First-principles data

According to optB88-vdW//rev-vdW-DF2, breakdown of CCHCHCHCC already adsorbed on Al/Sc-terminated Al3Sc(111) into CCHCHCHC* and adsorbed C (remark: not checked against measurements; an adsorbed atom has sunk below the surface) has a reaction energy (each species adsorbed separately) of -0.59 eV.